DFT results

DD-RSH-CAM predicts that K on Ge's site in alpha-quartz GeO2 (P3121) (remark: this charge state isn't settled) has a nearest-neighbour distance dNN of K (neighbour: O), charge -2 of 2.44 angstrom, a K off-site displacement, q = -2 of 1.23 angstrom, a nearest-neighbour distance dNN of K (neighbour: O), charge -3 of 2.50 angstrom and a K off-site displacement, q = -3 of 0.32 angstrom.
DFT-HSE06 predicts that Be-site K in alpha-BeO has a nearest-neighbour distance dNN of K (neighbour: O), charge +1 of 2.11 angstrom, a K off-site displacement, q = +1 of 0.18 angstrom, a nearest-neighbour distance dNN of K (neighbour: O), charge 0 of 2.08 angstrom, a K off-site displacement, q = 0 of 0.20 angstrom, a nearest-neighbour distance dNN of K (neighbour: O), charge -1 of 2.16 angstrom and a K off-site displacement, q = -1 of 0.09 angstrom.